With r²SCAN, we obtain for an isolated 1.17 nm thick (010) slab of orthorhombic NiSi (Pnma) (7-atomic-layer slab, ordered Cl adsorption on the top side at a coverage of 3.5 × 10¹⁴ atoms/cm², conduction along [100] at 300 K) (remark: not checked against measurements) a ballistic conductance per unit width of 7.76 G₀/nm, a ballistic conductance normalised to cross-sectional area of 0.515 ×10¹⁵ S/m², a ballistic conductance per area normalized to the bulk value of 0.795, a bulk-normalized conductivity (CRTA, same τ as bulk) of 0.533 and a fraction of the adsorbate-free film's ballistic conductance along the same lattice direction of 0.862.
With r2SCAN+rVV10, we obtain for the reaction Si-O + HCl → Si-Cl + H-O of one molecule with one Si-O bond in BSG oxide with a 4:15 B-to-Si atomic ratio (simulation cell Si30B8O72) (one typical scissile bond of 1.61 Å in the bare host, first coordination shell of the Si to be attacked: 4 O, of the leaving O: 2 Si subtending 144°) (remark: the glass is a bond-switching model) a q_Bader(attacked Si) of 3.28 e and a Bader charge on the leaving O atom of -1.63 e.